Simulation summary

tetragonal Cu2Ba3O6 [I4/mmm, no. 139] was studied in PBEsol, where its bulk modulus equals 105 GPa.